Calculations on Si3GeC6 (Cm) (+1.5% biaxial strain in the (100) plane, other dimensions held) with hybrid DFT (HSE06) yield a lowest optical phonon frequency at Γ (imaginary shown as negative) of 173.6 1/cm.

Calculations on Ge5Sn (P-3m1) with DFT-PBEsol (remark: metallic, and in good metals electrons carry most of the heat; the lattice part leaves out scattering by electrons, so may be too high) yield a lowest optical phonon frequency at Γ (imaginary shown as negative) of 32.61 1/cm, a Tr(κL)/3 at 300 K of 18.72 W/(m·K), a phonon thermal conductivity perpendicular to the c-axis at 300 K of 21.70 W/(m·K) and a mean κ_lat of the monoisotopic crystal at T = 300 K of 20.30 W/(m·K).